First-principles data

We ran HSE06 on r2SCAN geometries on an O atom (of a hydroxyl; neighbours Ga at 1.95 Å (which has 4 O), In at 2.31 Å (5 O), In at 2.37 Å (5 O); H at 0.983 Å; 0.98 Å from the defect) at interstitial H (charge +1; as a hydroxyl; nearest metals Ga at 2.4 Å, Ga at 2.6 Å, In at 2.7 Å, In at 2.8 Å and In at 2.8 Å) in InGaZnO₄ with an amorphous structure (remark: such values missed their lab check; a learned potential made the glass) and found that its ¹⁷O QCC (C_Q) is -4.62 MHz and its quadrupole asymmetry parameter η is 0.81.